Computed values

Compound & Symmetry & System & Functional & Remark & Result \\
\hline
the (11-21)[1-100] symmetric tilt grain boundary in hcp Ti & - & pulled along its normal at 0 K with the lateral lattice held, 36-site bicrystal 5.1 Å across at its narrowest with boundaries 13 Å apart, 450 eV cutoff, strain counted from the clean bicrystal's length, tension positive & RPBE & a lower structure of the boundary may exist; the cell's two boundaries interact & normal component of stress at 18% extension 14.5 GPa; normal component of stress at 21% extension 15.3 GPa; normal component of stress at 24% extension 15.9 GPa; normal component of stress at 25.5% extension 16.1 GPa; normal component of stress at 26.25% extension 14.9 GPa; normal component of stress at 27% extension 15.1 GPa \\
cubic diamond (carbon) & - & point defect Sb$_{\mathrm{C}}$, charge 0, spin 1/2, about C3v symmetry, nucleus: C with 3 C at 1.51 Å and 1 Sb at 1.89 Å, 1.89 Å from the atom with the most spin & HSE06 & the cell is far too small for this state & carbon-13 contact hyperfine coupling 45.7 MHz; ¹³C anisotropic hyperfine parameter b (A∥ = a + 2b) 0.83 MHz; Voronoi spin population of the atom 0.015 electrons; net s-electron spin within the atom's projector augmented-wave sphere 0.006 electrons; site-projected net spin of p character (PAW sphere) 0.005 electrons \\
molybdenum(IV) selenide (MoSe$_2$) & P6$_3$/mmc, no. 194 & (0001) facet, 2H polytype, 26.2 Å slab, relaxed in the 1×1 cell, cut between atomic planes 3.24 Å apart, with Se outermost on both sides, for the Mo atom 1.66 Å below the outermost atom & r2SCAN+rVV10 & - & outward displacement from the ideal bulk position 0.00 Å; lateral displacement relative to the bulk-terminated position 0.00 Å; partial charge from Bader analysis 1.04 e; closest Mo-Se contact 2.529 Å \\
gas-phase oxygen transfer Ir(C2H4)(acac) + N2O → IrO(C2H4)(acac) + N2 & - & acac: acetylacetonate & ωB97M-V//ωB97X-D3(BJ) & this method missed its lab check on activation energies; spin-contaminated; strong spin-orbit coupling is left out; a far lower saddle may exist & H(TS) − H(separated reactants) at 298 K on the singlet (S = 0) surface -2.0 kJ mol⁻¹ \\
amorphous ternary oxide containing gallium and zinc in a mole ratio of 1 to 2 & - & Zn atom (neighbours O at 1.85, 1.90 and 1.95 Å; nearest metal Zn at 2.87 Å; 2.6 Å from the defect) at an O vacancy (charge +2; the missing O was bonded to 2 Ga and 2 Zn; nearest metals Zn at 2.1 Å, Ga at 2.2 Å, Ga at 2.5 Å, Zn at 2.6 Å and Zn at 3.1 Å) & HSE06 on r2SCAN geometries & such values missed their lab check; a learned potential made the glass; includes a lasting rearrangement of the glass & zinc-67 quadrupolar coupling C_Q 51.6 MHz; asymmetry parameter η of the electric field gradient tensor 0.71 \\
interphase-boundary diffusion of F along coincidence-matched Ir(111)/Ta-terminated WC-prototype TaN(0001) & - & periodic interface cell with 16:13 surface cells, 13.9° between the lattices, TaN strain 2.7% × 2.7% & RPBE & the same calculation in r2SCAN missed its lab check; an idealized interface; metastable, as the host can rebuild around the defect & substitutional fluorine–iridium vacancy pair energy relative to the most stable fluorine state there 1.58 eV \\
bare NiAl(110) & - & C atom (bonded to 2 H and 2 C; one of 2 alike) of intact adsorbed BuSH, coverage 1.08 per nm² & RPBE ΔSCF on r2SCAN+rVV10 geometries & not checked against measurements; the hole is probably overscreened in this small cell & core-level C 1s binding-energy shift (relative to C bonded to 2 H and 2 C in gaseous BuSH, the lower in binding energy of 2 such, after adding the adsorbate-free surface's work function) -0.82 eV \\
amorphous In-Ga-Zn oxide (In:Ga:Zn = 2:1:2) & - & O atom (of a hydroxyl; neighbours Ga at 1.98 Å (which has 4 O), In at 2.24 Å (5 O), In at 2.31 Å (6 O); H at 1.031 Å; 1.03 Å from the defect) at interstitial H (charge +1; as a hydroxyl; nearest metals In at 2.6 Å, In at 2.7 Å, Ga at 2.7 Å, In at 2.8 Å and In at 3.0 Å), 1 eV broadening, energy scale calibrated to ZnO's measured peak & r2SCAN with half a core hole & not checked against measurements; a learned potential made the glass & O K-edge XANES peak height (absolute cross section, peak 1 of 4) 0.95 Mb; O K-edge XAS peak cross-section (peak 2 of 4) 0.57 Mb; O K-edge XANES intensity at the top of peak 3 of 4 (as a cross section) 1.08 Mb; maximum cross-section of the 4th of 4 peaks in the O K-edge absorption spectrum 1.23 Mb \\
Sr/W co-doped tetragonal HfO$_2$ (P42/nmc) with 6.25% Sr and 6.25% W on the cation sites & - & zero pressure, one Hf$_{28}$Sr$_2$W$_2$O$_{64}$ SQS & HSE06 & the same calculation in r2SCAN+rVV10 missed its lab check; the tetragonal cell is distorted, and is tetragonal only on average & orientationally averaged static dielectric constant, clamped cell 27.2; minimum principal value of the static relative permittivity tensor at fixed strain 23.7; intermediate principal static κ at fixed strain 27.5; highest principal component of the static clamped-strain permittivity 30.4 \\
reaction RuO(cymene)* → Ru(cymene)* + O* on Ru(10-11) & - & cymene: p-cymene & r2SCAN+rVV10//rev-vdW-DF2 & the same calculation in rev-vdW-DF2 missed its lab check; an adsorbate's ring lies on the surface, and has nearly left its metal & forward barrier E$_a$,fwd, referenced to the adsorbed reactant 0.43 eV \\
intermediate in the aqueous cleavage of the Sc-N bond of ScF2(H2O)-NHSc(OH)2(H2O) (a cluster model of ScN) by H2O2 (keeping its O-O bond) & - & 3 further explicit waters, etchant at 1 mol/L, a path on which the metal first binds the new group; at this point: with the bond whole and a new group other than water on the metal & B3LYP-D4/C-PCM & - & distance between the central Sc and the leaving N 2.196 Å \\
amorphous oxide with a metal composition of In:Ga:Zn = 1:2:1 & - & O atom (bonded to 1 In and 2 Ga; 2.12 Å from the defect) at interstitial H (charge +1; as a hydroxyl; nearest metals Ga at 2.4 Å, Zn at 2.6 Å, Ga at 2.7 Å, Ga at 3.3 Å and In at 3.4 Å) & LAK on r2SCAN geometries & such values missed their lab check; a learned potential made the glass; the sign means little, as η is near 1 & C_Q(¹⁷O) -3.56 MHz \\
amorphous oxide with a metal composition of In:Ga:Zn = 2:1:1 & - & In atom (bonded to 5 O; to 6 O without the defect; 2.57 Å from the defect) at an O vacancy (charge 0; the missing O was bonded to 3 In and 1 Zn; nearest metals Zn at 1.5 Å, In at 2.1 Å, In at 2.1 Å, In at 2.6 Å and In at 3.5 Å) & r2SCAN & such values missed their lab check, which had only other elements; a learned potential made the glass; it may ionize in a larger cell; the sign means little, as η is near 1 & QCC C_Q for In-115 220 MHz; asymmetry parameter η of the electric field gradient tensor 0.92 \\
gas-phase dissociative electron attachment e⁻ + Te(NHMe)(NEtMe) → Te(NEtMe)⁻ + NHMe & - & - & B2GP-PLYP-D3(BJ)//ωB97X-D3(BJ) & not checked against measurements & thermodynamic threshold (T = 0 K) 0.38 eV \\
low-cristobalite SiO$_2$ (101) facet terminated by single silanols at 4.9/nm² & - & N atom (in C3H11AlNO3; bonded to 3 C and Al) of the adsorbed product of the step O-AlH2(NMe3)* + O3 → O-AlH(NMe3)(OOOH)* (earlier: AlH3(NMe3) binds at O-H and loses H as H2), coverage = 0.61/nm2 & r2SCAN ΔSCF on r2SCAN+rVV10 geometries & its lab check passed, but had no case like this; the product may have lower forms & N 1s core ionization energy (relative to the vacuum level of the surface with no adsorbate, calibrated using one experimental peak) 406.93 eV \\
alpha-aluminum(III) oxide & - & Hf$_{\mathrm{Al}}$–V$_{\mathrm{Al}}$, charge 0, spin 1, about C1 symmetry, nucleus: Al with 6 O at 1.83 to 1.96 Å, 1.88 Å from the atom with the most spin & DD-PBE0 on HSE06 geometries & - & ²⁷Al C$_Q$ -1.89 MHz; Voronoi spin population of the atom -0.004 electrons \\
InGaZnO$_4$ (amorphous, surface OH: 6.9 nm⁻²) & - & band of the O-H stretch of weakly hydrogen-bonded OH bonded to two Zn (one mode per cell) at the reacting site before the step O-H* + O-MoO2Cl* → (O)2MoO2* + HCl (earlier: MoO2Cl2 binds at O-H and loses Cl as HCl), simulation cell of 1.2 nm² & r2SCAN+rVV10 & such values missed their lab check in r2SCAN+rVV10; one small patch, and a learned potential made the glass & harmonic normal-mode frequency 3728 1/cm; ω$_{harm}$ (D in place of H) 2715 1/cm \\
zirconium boride (ZrB$_2$) & P6/mmm, no. 191 & vacancy-mediated migration of sodium, occupying the Zr lattice site, associated with a missing Zr atom & RPBE on r2SCAN geometries & not checked against measurements; may not be converged with the cell's size; a lower, disordered structure isn't counted & solute–vacancy binding energy (positive = attractive) -0.44 eV \\
(V_N + F) near the interface of GaN(0001) with overlying Al$_2$O$_3$ & - & 4.1 Å deep in GaN, interface 1, Ga-face (0001) GaN/Al$_2$O$_3$ & HSE06 & one site in one model; this method missed its lab check & Fermi-contact term A$_{iso}$ for Ga-69, atom of highest spin density, q = +1 1586.2 MHz \\
gas-phase dissociative ionization e⁻ + Zr(OMe)4(NCMe) → Zr(OMe)4 + MeCN⁺ + 2 e⁻ & - & NCMe: acetonitrile & B2GP-PLYP-D3(BJ)//ωB97X-D3(BJ) & not checked against measurements & thermodynamic threshold (T = 0 K) 12.36 eV \\
Si$_{0.5}$Ge$_{0.5}$(100) surface with OH on the Si atom and H on the Ge atom of every dimer, on alternating sides of the dimer row & - & etch step (*Ge)2(*GeH)Si(OH) + HCl(g) → (*Ge)2SiCl(OH) + *GeH2 (HCl breaking the Si-Ge dimer bond), fourfold-coordinated Si, initially 1.66 Å from O and 2.39/2.39/2.46 Å from its Ge neighbors, 2.46 Å bond dissociates, 1.22 nm² simulation cell & HSE06-D3(BJ)//r2SCAN+rVV10 & not checked against measurements; one random arrangement of the alloy & energy change on adsorption of the intact reactant (negative if bound) -0.47 eV; relative energy of the product (separated reactants = 0) -0.98 eV \\
bare Si(111), with adatoms and rest atoms (2×2) & - & one impact of a neutral 50 eV Ar atom, normal incidence, impact parameter 1.28 Å to Si (1.3 Å below the top) and 1.35 Å to another Si (1.8 Å below the top), slab at 0 K, depths below the host's highest atom, negative above it & r2SCAN molecular dynamics & one trajectory, not a mean & r(projectile–nearest atom) at t = 23 fs 1.66 Å; r(projectile–nearest atom) at t = 28.8 fs 1.73 Å; r(projectile–nearest atom) at t = 58.7 fs 1.77 Å; r(projectile–nearest atom) at t = 202 fs 3.10 Å; r(projectile–nearest atom) at t = 328 fs 2.85 Å; r(projectile–nearest atom) at t = 496 fs 3.07 Å \\
Mo interstitial in a-Ta$_2$O$_5$ & - & charge state q = +5, arithmetic mean over cells & PBEsol on r2SCAN geometries & not checked against measurements; a learned potential made the glass; a lower path may be missing; a saddle is unconfirmed & activation barrier for moving 10 Å from the ground-state site 3.04 eV \\
rutile TiO2 & P42/mnm & Mn on Ti's site, charge -2, spin 5/2, about D2h symmetry, nucleus: Ti with 6 O at 1.87 to 1.99 Å, 3.56 Å from the atom with the most spin, mean of 4 alike & HSE06 & not checked against measurements & e²qQ/h of ⁴⁷Ti -27.2 MHz; η$_Q$ 0.38 \\
hafnium diboride (HfB$_2$) & P6/mmm, no. 191 & vacancy-mediated migration of tungsten, occupying the Hf lattice site, associated with a missing Hf atom & r2SCAN & not checked against measurements; a lower path may be missing; activation energies built on it missed their lab check & in-plane migration barrier, (001) plane 7.02 eV; highest saddle-point energy for solute jumps, relative to the most stable solute–vacancy pair 7.02 eV \\
zinc-blende gallium(III) antimonide & - & point defect Hf$_{\mathrm{Ga}}$, charge state +1, free-carrier scattering neglected, defect concentration 1 × 10²⁰ cm⁻³ & PBEsol (partly with r2SCAN force constants) + T-matrix and Boltzmann transport & the same calculation in r2SCAN missed its lab check on dopants that give free carriers; the defect's scattering is probably a little low; the host's gap nearly or wholly closes in this functional & κ$_L$ reduction at 300 K 62 %; added lattice thermal resistivity Δ(1/κ$_L$) at 300 K 54 m K/kW \\
amorphous HfO$_2$ on an amorphous InGaZnO$_4$ substrate & - & model's 4 O atoms bonded to two Hf and one Ga in the amorphous HfO2 in a stack & PBEsol on HSE06 geometries & atoms' shifts narrowly missed their lab check; one small model of the interface & mean initial-state O 1s BE shift vs. the mean line inside the a-HfO$_2$ 0.37 eV; lowest initial-state shift ΔE$_B$ of the O 1s level relative to its mean in the interior of the amorphous HfO$_2$ 0.10 eV; maximum initial-state O 1s binding energy minus the corresponding average inside the amorphous HfO$_2$ 0.80 eV \\
amorphous ternary oxide containing indium and zinc in a mole ratio of 2 to 1 & - & O atom (bonded to 2 In and 1 Zn; 3.26 Å from the defect) at an O vacancy with one H 2.8 Å away (charge -1; as H on metal; the missing O was bonded to 3 In; the metals nearest to the vacant site are In at 1.4 Å, Zn at 2.0 Å, Zn at 2.4 Å, In at 2.5 Å and Zn at 3.2 Å) & LAK on r2SCAN geometries & such values missed their lab check; a learned potential made the glass; the structure isn't a minimum in HSE06; it may ionize in a larger cell; metals trap two of the electrons, and in HSE06 such forms are almost never as stable as charge +1 & C_Q(¹⁷O) 4.86 MHz \\
amorphous In-Ga oxide (In:Ga = 3:1) & - & O atom (bonded to 4 In; 3.35 Å from the defect) at an O vacancy (charge +2; the missing O was bonded to 2 In and 1 Ga; nearest metals Ga at 2.1 Å, In at 2.5 Å, In at 2.7 Å, In at 3.1 Å and In at 3.2 Å) & r2SCAN & not checked against measurements; a learned potential made the glass; without the cell's charged background, about 0.2 eV higher per unit of positive charge; with the core hole its sign may differ & initial-state O 1s core-level shift (CLS) from the mean O binding energy in the defect-free film 0.19 eV; O 1s binding energy shift in the initial-state approximation, relative to the same atom without the defect -0.05 eV \\
niobium disilicide (NbSi$_2$) & P6$_2$22, no. 180 & oxygen hopping between interstitial positions, parallel to the (001) plane, where diffusion is fastest, p(O$_2$) = 1 bar, dilute limit, compound formation neglected & PBEsol + harmonic transition-state theory on rescaled r2SCAN geometries and vibrations & not checked against measurements; reaching this path from the most stable site may cost more; beyond the dilute limit, so only a formal value & base-10 logarithm of the permeability in atoms per meter per second at 100 °C 15.6 \\
oxygen vacancy near the interface of germanium (001) with SiO$_2$ & - & z = 1.7 Å into a-SiO$_2$ (z = 0 at interface 2), bonding neighbors: 2 Si & TASK & one site in one model; shallow levels aren't counted & equilibrium charge state for any Fermi level position in the Ge gap 0.00 e \\
Cl-covered Au(111) at a coverage of 1.1 Cl atoms/nm², starting from the clean surface & - & reaction 1/2 Cl2(g) → Cl(surface), cell area 0.87 nm² & rev-vdW-DF2//r2SCAN+rVV10 & r2SCAN+rVV10 missed its lab check & mean reaction energy between zero coverage and this coverage -1.05 eV \\